First-principles data

| Formula | Space group | experiment | Method | Bulk modulus [GPa] |
|---|---|---|---|---|
| Hg4Ag5P8Cl5 | C2/m, #12 | - | r²SCAN | 58 |
| Bi2CoHf6 | P-62m, #189 | - | r²SCAN | 122 |
| U3Na9Si4O20F2 | P2/m, #10 | - | r²SCAN+U | 71 |
| Mo6V2Ti | C2/m, #12 | - | r²SCAN | 235 |
| IrZnCa2O6 | C2/m, #12 | - | r²SCAN | 152 |
| BaPd2Ge2 | Cmcm | - | r²SCAN | 56 |
| La2O2(O2) | C2/m | - | r²SCAN | 127 |
| copper (Cu) | - | bulk modulus 140 GPa (cold-drawn) | r²SCAN | 164 |
| Ru3NiSc4 | P4/mmm, #123 | - | r²SCAN | 142 |
| AuNiBa2N | P4/mmm, #123 | - | r²SCAN | 63 |
| CdCa2As2 | Cmc21, #36 | - | r²SCAN+rVV10 | 48 |
| Ru2HoSi2 | I4/mmm, #139 | - | r²SCAN | 165 |
| Au5Zn | P4/mmm | - | r²SCAN | 147 |
| MoSn2F8 | P-1, #2 | - | r²SCAN+U+rVV10 | 23 |
| C15 Al2Sr | - | - | r²SCAN | 52 |
| Zn4CdS5 | P3m1, #156 | - | r²SCAN | 73 |
| Ru3Ti2Sc | P4/mmm, #123 | - | r²SCAN | 200 |
| Pt3NiB2 | C2/m, #12 | - | r²SCAN | 247 |
| SrPd2Ga | R-3m | - | r²SCAN | 91 |
| PtMn2Se6 | C2/m, #12 | - | r²SCAN+rVV10 | 36 |
| LaCaSb | I4/mmm, #139 | - | r²SCAN+rVV10 | 51 |
| AgYSeS | R-3m, #166 | - | r²SCAN | 67 |
| sodium perrhenate (NaReO4) | I41/a, #88 | - | r²SCAN | 32 |
| copper germanium sulfide (Cu2GeS3) | P31m, #157 | - | r²SCAN | 75 |
| VZnCsP6O18 | P1, #1 | - | r²SCAN+U | 42 |
| C8H6Br4 | P-1, #2 | - | r²SCAN+rVV10 | 12 |
| Ru4NbTi3 | Pmmm, #47 | - | r²SCAN | 236 |
| Y4AsTe3 | Cmmm, #65 | - | r²SCAN+rVV10 | 69 |
| CoCuSe4 | P21/c, #14 | - | r²SCAN | 83 |
| Cu3SrSi | P4/nmm, #129 | - | r²SCAN | 82 |
| Ir7Rh2La3 | R-3m, #166 | - | r²SCAN | 196 |
| GaScS3 | Pnma, #62 | - | r²SCAN | 37 |